HSE gives a titanium interstitial (Ti(i)) in zinc-blende GaAs (No. 216) (remark: further charges may be stable) a zero phonon line (electron capture at charge +2) of 0.79 eV, a relaxation energy (electron capture at charge +2) of 0.13 eV, a mean phonon energy (electron capture at charge +2) of 24 meV, an emission peak if radiative (electron capture at charge +2) of 0.66 eV and an emission width at 300 K (electron capture at charge +2) of 0.20 eV.

r²SCAN gives Tb2Co3Si5 (No. 72) a spin wave stiffness of 573 meV Å² and an exchange stiffness of 0.98 pJ/m.

r²SCAN predicts that recoil-free γ-ray resonance absorption by gold-197 in ordered BaAu3Sn0.5Si0.5 (No. 166) has a quadrupole splitting (Au) of -1.94 mm/s, a field gradient Vzz (Au) of -18.3 ×10²¹ V/m² and a field gradient's asymmetry (Au) of 0.03.

r²SCAN predicts that recoil-free γ-ray resonance absorption by iridium-193 in Sc2IrGe3 (No. 8) has a quadrupole splitting (Ir) of -1.39 mm/s, a field gradient Vzz (Ir) of -8.96 ×10²¹ V/m² and a field gradient's asymmetry (Ir) of 0.16.

r²SCAN predicts that recoil-free γ-ray resonance absorption by iridium-193 in Y2Rh4IrB4 (No. 69) has a quadrupole splitting (Ir) of 3.10 mm/s, a field gradient Vzz (Ir) of 19.1 ×10²¹ V/m² and a field gradient's asymmetry (Ir) of 0.59.

r²SCAN predicts that Nb6MnRu (No. 139) has a mean spins with what they induce (Mn) of 1.59 μB.

r²SCAN gives Y2PtAl8 (No. 123) a field gradient Vzz (Pt) of 6.68 ×10²¹ V/m² and a field gradient's asymmetry (Pt) of 0.00.

HSE predicts that SrFeF6 (No. 166) has a computed band gap of 0.9 eV.

r²SCAN+U+rVV10 gives LiMnBr3 (No. 11) a Curie Weiss temperature of -13 K.

r²SCAN+rVV10 with HSE06 band edges predicts that a film of rhombohedral BaTiO3 (11-20) on tetragonal MgAs4 (100) has a valence offset (film less substrate) of -2.67 eV and a conduction offset (film less substrate) of -0.41 eV.

r²SCAN gives CuWO3F2 (P21/m) a rms displacement along one axis at 298 K (Cu) of 0.092 Å, a rms displacement along one axis at 298 K (W) of 0.065 Å, a rms displacement along one axis at 298 K (O) of 0.111 Å and a rms displacement along one axis at 298 K (F) of 0.105 Å.

r²SCAN predicts that Y3Sc2Mg2 (No. 65) has a field gradient Vzz (Sc) of 1.24 ×10²¹ V/m², a field gradient's asymmetry (Sc) of 0.49, a quadrupole coupling size (Sc) of 6.60 MHz, a highest NQR line (Sc) of 1.38 MHz, a field gradient Vzz (Mg) of 0.93 ×10²¹ V/m² and a field gradient's asymmetry (Mg) of 0.72.

r²SCAN gives HfZrIr2 (Cmcm) a field gradient Vzz (Hf) of -5.25 ×10²¹ V/m², a field gradient's asymmetry (Hf) of 0.30, a quadrupole coupling size (Hf) of 428 MHz and a highest NQR line (Hf) of 90.9 MHz.

HSE gives S on Al's site in chalcopyrite CuAlS2 (I-42d) a transition level above valence band (+1/0) of 0.48 eV and a transition level below conduction band (+1/0) of 2.68 eV.

r²SCAN predicts that LaO(O2) (No. 63) has a rms displacement along one axis at 298 K (La) of 0.075 Å and a rms displacement along one axis at 298 K (O) of 0.106 Å.

r²SCAN with HSE06 band edges predicts that a hydrogen-site vacancy (V(H)) in CdSO4·H2O (No. 14) (4e (0.43, 0.07, 0.3), under optimal growth conditions for forming this defect) has a formation energy with Fermi level in mid gap of 0.98 eV.

HSE06 with spin–orbit coupling predicts that CdPd3O4 (No. 223) has a undoped conductivity over relaxation time (300 K) of 0.0052 ×10¹⁸ per Ω m s, a undoped conductivity over relaxation time (600 K) of 0.28 ×10¹⁸ per Ω m s and a undoped conductivity over relaxation time (900 K) of 1.4 ×10¹⁸ per Ω m s.

r²SCAN gives Mg4PtGa3 (No. 25) a field gradient Vzz (Pt) of 11.0 ×10²¹ V/m² and a field gradient's asymmetry (Pt) of 0.23.

r²SCAN with spin–orbit coupling gives Mn4SnS8 (R-3m) an orbital moments (spins along c, Sn) of 0.006 μB and an orbital moments (spins along a, Sn) of 0.006 μB.

HSE predicts that interstitial nitrogen (N(i)) in YSc5N6 (No. 12) has a transition level above valence band (+1/-1) of 0.46 eV and a transition level below conduction band (+1/-1) of 0.49 eV.

r²SCAN with spin–orbit coupling gives Mn2IrTe6 (No. 162) an orbital moments (spins along c, Mn) of 0.053 μB, an orbital moments (spins along c, Ir) of 0.003 μB, an orbital moments (spins along c, Te) of 0.032 μB and an orbital moments (spins along [1 −1 0], Te) of 0.030 μB.

r²SCAN with spin–orbit coupling predicts that Hf2Cr3Ir (No. 194) has an orbital moments (spins along c, Hf) of -0.026 μB and an orbital moments (spins along [210], Ir) of -0.015 μB.

r²SCAN predicts that La2IrPt (No. 164) has a field gradient Vzz (Ir) of -40.1 ×10²¹ V/m² and a field gradient's asymmetry (Ir) of 0.00.

r²SCAN+U predicts that La7AgMn8O23 (Pm) has a mean Bader charge (Ag) of 0.64 e, a mean Bader charge (La) of 2.15 e, a mean Bader charge (Mn) of 1.77 e and a mean Bader charge (O) of -1.30 e.